Within DFT-r2SCAN, CoRh5 [P-3m1, No. 164] ((0001) biaxial strain, ε = -0.5%) is found to have a magnetic moment per atom of 0.44 μB per atom. SnTaSe4 [P-3m1, No. 164] was studied in v2-sregTM, where its density of states within about 0.2 eV of the Fermi energy equals 0.366 states/eV per atom.